Computed values

Formula, Space group, System, Theory, Remark, Result
SiS₂F₁₂ (0001), R3̄, -, r2SCAN+rVV10, -, surface energy 0.1 J/m²
Ga₆O, R3̄m, non-spin-polarized, HSE06 hybrid DFT, -, calculated band gap 0.1 eV
Al₄Mg, P3̄m1, -, r2SCAN+rVV10, -, energy of formation 0.1 eV per atom
PtPdKCs₃C₄, Cm, temperature: 300, Boltzmann equation in r2SCAN, -, "mean lattice thermal conductivity in r2SCAN at 300 K 2.68 W/(m K); lattice thermal conductivity in its worst direction at 300 K by the Boltzmann equation in r2SCAN 0.67 W/(m K); ratio of the best direction's lattice thermal conductivity to the worst's at 300 K by the Boltzmann equation in r2SCAN 9.95; mean width of the phonons, as a share of their frequency, at 300 K by the Boltzmann equation in r2SCAN 4.14 %; share of the lattice thermal conductivity that is tunnelling between modes at 300 K by the Boltzmann equation in r2SCAN 10.35 %"
Ru₃Zr₂Sb₂, R3m, -, "Meep, on r2SCAN with the gap of HSE06", -, wire-grid extinction ratio at 365 nm 53.9 dB; wire-grid transmittance at 365 nm 58 %
Sr2Ga2O5, Pbca, -, r2SCAN meta-GGA, -, volume 14 Å³ per atom
BeAl2SiN4, Pc, -, DD-RSH-CAM, -, calculated band gap 7.4 eV
Sr3Ag8TiNb3O13, C2, "wavelength: 633, thickness: 10", "r2SCAN+rVV10, from the optical spectrum", -, plasma energy of the free electrons 3.15 eV
Al11O15N, P1, -, the Bethe-Salpeter equation for an X-ray absorption spectrum (on r2SCAN's bands), -, cross-section at the first peak of the N K edge by the Bethe-Salpeter equation 1.22 Mb
RbAuO2, Pmmm, (010) surface, r2SCAN meta-GGA, -, surface energy 0.4 J/m²
NaSi₃As₃, Pbam, -, r2SCAN+rVV10, -, net moment 0.0 μB per atom
Ge3As2Te6, R3m, -, HSE06 hybrid DFT, -, calculated least direct gap 0.15 eV
SrSbSe₂F, Pca2₁, -, r2SCAN+rVV10, -, calculated least direct gap 0.97 eV
Po₅Te₄I, I4/mmm, -, r2SCAN+rVV10, -, volume 35 Å³ per atom
Zn₃Tl₂Te₄, P3̄m1, -, r2SCAN meta-GGA, -, density 6.62 g/cm³; energy above competing phases 78 meV/atom; cohesive energy 2.38 eV/atom
AlTc₃Mo₂W (001), P4/mmm, -, r2SCAN meta-GGA, -, surface energy 2.6 J/m²
Sn₂Te₃, R3̄m, -, r2SCAN+rVV10, -, plasma frequency along a 3.92 eV; plasma frequency along b 3.92 eV; plasma frequency along c 3.67 eV; highest plasma frequency of any direction 3.92 eV
Ba₅BiC₆H₆TeIF₁₀, P3, -, rev-vdW-DF2, -, net moment 0.0 μB per atom
ThSi2-type YSi₂, -, -, r2SCAN meta-GGA, -, bulk modulus 91 GPa
MgPb₄S₅, R3̄m, -, r2SCAN+rVV10, -, net moment 0.0 μB per atom
YSr₂N₂, P3̄m1, pair: Sr Y, a learned potential, -, "cost of the cheapest exchange of two atoms by a learned potential, in cells that it relaxed and DFT didn't 0.81 eV; height of the lowest other order in the smallest cells, or in any if it lies clearly below the crystal, by a learned potential, in cells that it relaxed and DFT didn't 162 meV per atom"
VTaTiO₆, I4₁md, -, r2SCAN+U, -, free path beyond which half of the heat is carried at 300 K by the Boltzmann equation in r2SCAN+U 13.3 nm; share of the heat-carrying phonons' scattering that is by four-phonon collisions at 300 K by the Boltzmann equation in r2SCAN+U 18.6 %
Pd₃B₂ (101̄4), R3̄c, -, r2SCAN meta-GGA, -, work function 4.6 eV
InHo, Pm3̄m, -, r2SCAN meta-GGA, 4f moments left out, net moment 0.0 μB per atom